Computed values

Crystal & Symmetry & System & Functional & Remark & ΔE$_{sub}$ [eV] \\
\hline
HfZr2TiN4 & P4mm & Mo substituting for Zr (site 1 of 2), 1 in 8 & r2SCAN+D3(BJ)+SOC & doubtful: it includes the strain energy of another functional's geometry & 3.16 \\
NpOs$_{2}$Si$_{2}$ & I4/mmm & point defect Pt$_\text{Os}$, 1 in 10 & MACE-MPA-0 (machine-learned potential) & - & -0.86 \\
Ag$_{2}$ClBr & I$\bar{4}$2d & point defect I$_\text{Cl}$, 1 in 8 & SCAN & doubtful: it includes the strain energy of another functional's geometry & 0.34 \\
Ba$_{2}$Pd$_{4}$SbBi$_{3}$ & C222 & point defect Pb$_\text{Bi}$ (4-fold site), 1 in 9 & SG4 & doubtful: it includes the strain energy of another functional's geometry & 0.29 \\
calcium metagermanate perovskite & Pnma & point defect Pb$_\text{Ge}$, 1 in 8 & DFT-r2SCAN & - & 3.60 \\
CaMg2MnSe4 & Fmmm & P substituting for Se (next to 1 Ca, 4 Mg and 1 Mn), 1 in 16 & DFT-r2SCAN & - & 2.23 \\
Bi2Se3O10 & C2/c & Au substituting for Se (4-fold site), 1 in 6 & DFT-HSE06 & doubtful: it includes the strain energy of another functional's geometry & 7.48 \\
Ga$_{4}$NP$_{2}$As & Cm & point defect S$_\text{P}$ (site 2 of 4), 1 in 12 & DFT-r2SCAN & - & 0.34 \\
Cu2ZnGeTe4 & I-42m & Si substituting for Te, 1 in 16 & PET-OMat-S+D3(BJ) (machine-learned potential) & - & 1.49 \\
V$_{2}$MoCr & Fm$\bar{3}$m & point defect Hf$_\text{Mo}$, 1 in 8 & DFT-PBEsol & - & 1.23 \\
Ta$_{2}$Co & I4/mcm & point defect Pb$_\text{Co}$, 1 in 8 & DFT-r2SCAN & - & 2.71 \\
Sr$_{2}$ZnTeO$_{6}$ & C2/m & point defect F$_\text{O}$ (5-fold site), 1 in 24 & DFT-HSE06 & doubtful: it includes the strain energy of another functional's geometry & 0.16 \\
TiV$_{3}$ & Fm$\bar{3}$m & point defect Mg$_\text{Ti}$, 1 in 8 & DFT-r2SCAN & - & 1.10 \\
Cu9SbAs2S12 & I-42m & P substituting for As, 1 in 4 & PET-OMat-S (machine-learned potential) & - & -0.41 \\
HfPtNi$_{4}$ & F$\bar{4}$3m & point defect Co$_\text{Pt}$, 1 in 4 & AM05 & doubtful: it includes the strain energy of another functional's geometry & 1.92 \\
Ba2InTaO6 & Fm-3m & Lu substituting for Ba, 1 in 8 & SevenNet-l3i5+D3(BJ) (machine-learned potential) & - & 0.67 \\
Si$_{8}$C$_{7}$Ge & F$\bar{4}$3m & point defect N$_\text{C}$ (site 2 of 2), 1 in 28 & DFT-PBEsol & doubtful & -0.64 \\
YSc$_{4}$Hf & Amm2 & point defect Zr$_\text{Y}$, 1 in 6 & DFT-HSE06 & doubtful: it includes the strain energy of another functional's geometry & -0.13 \\
PdSe2 & Pa-3 & Li substituting for Pd, 1 in 8 & DFT (LDA) & doubtful: it includes the strain energy of another functional's geometry & -1.13 \\
In2PbCl2Br2 & P-1 & Ga substituting for Pb, 1 in 5 & r2SCAN+rVV10 & - & 0.99 \\
Mg$_{3}$HgTe$_{4}$ & P$\bar{4}$3m & point defect In$_\text{Hg}$, 1 in 4 & r2SCAN+D4 & - & 0.26 \\
ScCuHfS$_{4}$ & Imma & point defect Cl$_\text{S}$ (next to 1 Cu, 1 Hf and 2 Sc), 1 in 16 & DFT-HSE06 & doubtful: it includes the strain energy of another functional's geometry & 0.16 \\
InGa$_{5}$PAs$_{5}$ & Pm & point defect Al$_\text{Ga}$ (site 4 of 5), 1 in 10 & DFT (LDA) & doubtful: it includes the strain energy of another functional's geometry & -0.31 \\
2H-TaSe2 & P63/mmc & Fe substituting for Ta, 1 in 8 & optB88-vdW & doubtful: it includes the strain energy of another functional's geometry & 1.38 \\